First-principles data

Compound; System; Method; Highest occupied level of the slab (before the step, relative to vacuum) [eV]; Lowest unoccupied level of the slab (before the step, relative to vacuum) [eV]; Change in the cell's outward dipole (at the transition state, from the surface before the step) [e Å]
α-cristobalite SiO2(101) at a hydroxyl coverage of 4.9 nm⁻² (one OH per silanol Si); "reaction O-Al(NMe2)2* + H2O → O-Al(NMe2)(OH)* + HNMe2 (co-reactant's ligand exchange; following O-H* + Al(NMe2)3 → O-Al(NMe2)2* + HNMe2; the grafted Al is bonded to one O and one OH of the surface), in-plane supercell area of 1.63 nm²"; r²SCAN+rVV10; -5.39; -1.24; 0.24